Calculated properties

Y2Cu2Te (P-6m2), manganese replacing copper (Mn_{Cu}) (site 2 of 2), Mn doping level: 25% by r²SCAN => average DOS within approximately ±0.4 eV of the Fermi level 0.568 states/eV per atom, spin polarisation of the electronic states near the Fermi level -8.63 %, largest atomic spin magnetic moment 3.690 μ_B
Ba3Ga5 (P63/mmc), La substituting for Ba (18-fold site), 1 in 12 by r²SCAN => cell parameter a 5.953 angstrom, c-axis lattice parameter 14.28 angstrom, ⟨dNN⟩ (dopant site, 18-fold coordination) 3.900 angstrom, volume change per atom -0.518 %
AuGaSe2(101) slab (I-42m), 15.4-Å-thick slab by GGA-PBEsol => calculated energy band gap 1.4 eV
Pt3RhNi2Al6 (I4mm) by r²SCAN => ρ 10.01 g cm⁻³, average nearest-neighbor distance 2.529 angstrom, cell parameter a 4.090 angstrom, c-axis lattice parameter 19.18 angstrom, average distance from Rh to its 14 nearest neighbors 2.769 angstrom, average distance from Pt to its 14 nearest neighbors 2.824 angstrom
NbIr (Pmma) by AM05 (remark: doubtful: the average over energy may be far from the value at the Fermi level itself, and can even change the other way) => average DOS within approximately ±0.4 eV of the Fermi level 0.868 states/eV per atom
SrZn2Al6 (P4/mmm), barium replacing strontium (Ba_{Sr}), 1 out of 4 by r²SCAN (remark: doubtful) => average DOS within approximately ±0.4 eV of the Fermi level 0.394 states/eV per atom
TaNbAl2F10 (C2/m) by GGA-PBEsol (remark: doubtful: it relaxed to a cell whose proportions differ from the given one's by over 8%) => average DOS within approximately ±0.4 eV of the Fermi level 0.897 states/eV per atom, E_mix (ref. NbAlF5 and TaAlF5, both Immm) 11.58 meV per atom
SrAuGa2Sn (Imm2), (100) surface, 8.7 Å film by PBEsol+D3(BJ) (remark: doubtful: it includes the strain energy of another functional's geometry) => surface formation energy 1.2 J/m²
La2Pt2Si3Ge (Amm2) by PET-OMat-S (machine-learned potential) => volume per atom 20 Å^3/atom
Nb2Co3Cu (R-3m), neutral copper vacancy (V_{Cu}), 24-atom simulation cell by r²SCAN+rVV10 (remark: doubtful: the cells may be in different spin or electronic states, so their differences needn't come from the stated change) => average DOS within approximately ±0.4 eV of the Fermi level 0.984 states/eV per atom, net spin magnetisation per cell 23.27 μ_B
Sc6GaN7 (I4/mmm), magnesium replacing scandium (Mg_{Sc}) (site 1 of 3), Mg doping level: 16.7% by r²SCAN => cell parameter a 3.154 angstrom, c-axis lattice parameter 31.00 angstrom, ⟨dNN⟩ (dopant site, 6-fold coordination) 2.213 angstrom, volume change per atom -1.159 %
MoAs2 (Cmc21), (010) surface, 11.7 Å film by r²SCAN+SOC => average DOS within approximately ±0.2 eV of the Fermi level 0.278 states/eV per atom
Be4CdTe5 (I-4m2), (100) surface, 4.1 Å film by HSE => calculated energy band gap 2.7 eV
MgPt2Si2(010) slab (C2/m), 3.4-Å-thick slab by GGA-PBEsol => surface formation energy 2.1 J/m²
Cd2HgSe2Te (P3m1), antimony replacing tellurium (Sb_{Te}), 1 out of 4 by LDA (remark: doubtful) => net spin magnetisation per cell 0.004 μ_B, largest atomic spin magnetic moment 0.000 μ_B
BeZn4Te5 (R3m), Ga substituting for Zn (site 3 of 4), 1 in 16 by r²SCAN+D3(BJ) (remark: doubtful: the moment doesn't fit the electron count, so bands are partly filled on this k-mesh) => calculated widest band gap in the vicinity of the Fermi level 1.084 eV, calculated energy gap between occupied and unoccupied states 0.000 eV
Ni2In3 (P-3m1), copper replacing indium (Cu_{In}) (11-fold site), 1 out of 18 by HISS (remark: doubtful: the average over energy may be far from the value at the Fermi level itself, and can even change the other way) => average DOS within approximately ±0.4 eV of the Fermi level 0.257 states/eV per atom
Ca2IrRh3 (R-3m), platinum replacing iridium (Pt_{Ir}), 1 out of 4 by r²SCAN => average DOS within approximately ±0.4 eV of the Fermi level 0.938 states/eV per atom
4Ha-tantalum(IV) selenide, platinum replacing tantalum (Pt_{Ta}) (site 3 of 3), Pt doping level: 6.25% by rVV10 (remark: doubtful: the cells may differ in a second way, such as a distortion that only some of them made, so their differences needn't come from the stated change) => average DOS within approximately ±0.4 eV of the Fermi level 0.580 states/eV per atom
Zr4TiN5 (I4/m), neutral nitrogen interstitial (N_{i}), 30-atom supercell, referenced to the pure elements by HSE (remark: doubtful: it includes the strain energy of another functional's geometry) => E_f 2.4 eV
Pt10NiPd (Cm) by EAM (force field) => Debye temperature from elastic wave velocities 244.8 K
trilithium niobate(100) slab (I4/mmm), 10.2-Å-thick slab by r²SCAN => conduction band minimum below the vacuum level 4.5 eV
FeAlF6 (P-31c), neutral antisite iron on the aluminum sublattice (Fe_{Al}), 48-atom simulation cell by HSE => largest atomic spin magnetic moment 4.299 μ_B
Mg2NiS2O2 (Cmmm) by BEEF-vdW (remark: doubtful: the cell and its end members may not have kept one structure) => E_mix (ref. Mg2NiO4 and Mg2NiS4, both Cmmm) 160.6 meV per atom